Calculated properties

crystal; symmetry; theory; volume [Å³/atom]
C₁₈H₁₇BrOTi; P-1; r2SCAN+rVV10; 9.8
Ba₂ZnSbSe₅; Cmc2₁; r2SCAN+rVV10; 28.5